At the PBEsol level, Rb4MoS4 [P-43m] shows a lowest optical phonon at the zone centre (negative if imaginary) of 33.48 cm⁻¹.
According to PET-OMAD-S (machine-learned potential), Hg2Sn2SeTe3 [Cmmm] has a lowest optical phonon at the zone centre (negative if imaginary) of 10.13 cm⁻¹.
At the SevenNet-l3i5 (machine-learned potential) level, Ni2PdCo5 [R3m] shows a lowest optical phonon at the zone centre (negative if imaginary) of 44.72 cm⁻¹.
According to MACE-MPA-0 (machine-learned potential), AlZnHf2 [Amm2] has a lowest optical phonon at the zone centre (negative if imaginary) of 85.81 cm⁻¹.
At the SevenNet-0 (machine-learned potential) level, Al5CoCu4 [P4/mmm] (remark: doubtful: it relaxed to a cell whose proportions differ from the given one's by over 8%) shows a lowest optical phonon at the zone centre (negative if imaginary) of 40.84 cm⁻¹.
According to LDA, BaPt3Cu2 [P6/mmm] has a lowest optical phonon at the zone centre (negative if imaginary) of 71.79 cm⁻¹.
At the SevenNet-l3i5 (machine-learned potential) level, Pb2HgSr4 [R-3m] shows a lowest optical phonon at the zone centre (negative if imaginary) of 35.66 cm⁻¹.
At the HSE06 level, In8Cu2AuCo [I4/mmm] shows a lowest optical phonon at the zone centre (negative if imaginary) of 62.00 cm⁻¹.
According to PET-OMat-S (machine-learned potential), NiPtCo6 [C2/m] has a lowest optical phonon at the zone centre (negative if imaginary) of 107.6 cm⁻¹.
According to PET-OMat-S (machine-learned potential), ZnMn4Hf [F-43m] has a lowest optical phonon at the zone centre (negative if imaginary) of 114.5 cm⁻¹.
According to HSE06, Cu2Nb [Immm] has a lowest optical phonon at the zone centre (negative if imaginary) of 116.4 cm⁻¹.
At the PET-OMat-S (machine-learned potential) level, In2AlCu3Co6 [C2/m] shows a lowest optical phonon at the zone centre (negative if imaginary) of 71.09 cm⁻¹.
At the MACE-MPA-0 (machine-learned potential) level, Sc4Sb2GeP [P-3m1] shows a lowest optical phonon at the zone centre (negative if imaginary) of 72.42 cm⁻¹.
At the MACE-MPA-0+D3(BJ) (machine-learned potential) level, Sr2TeI2 [R-3m] shows a lowest optical phonon at the zone centre (negative if imaginary) of 46.51 cm⁻¹.
At the PET-OMat-S (machine-learned potential) level, Sr4Li3Sn [Pmm2] shows a lowest optical phonon at the zone centre (negative if imaginary) of 35.61 cm⁻¹.
At the PET-OMat-S (machine-learned potential) level, MoCr2C [Cmcm] shows a lowest optical phonon at the zone centre (negative if imaginary) of 154.9 cm⁻¹.